Simulation summary

Calculations on La2NiZnSb4 [P-4m2] (biaxially strained by -2.4% in the (110) plane) with SevenNet-0 (machine-learned potential) yield an energy relative to the unstrained cell of 8.881 meV/atom and a mean in-plane stress, positive in tension of -2.431 GPa. Calculations on Cs2LuAgI6 [Fm-3m] (sheared by +2.25% between the [110] and [001] axes) with revPBE+D3(BJ) yield an energy relative to the unstrained cell of 0.270 meV/atom and a shear stress of 0.137 GPa.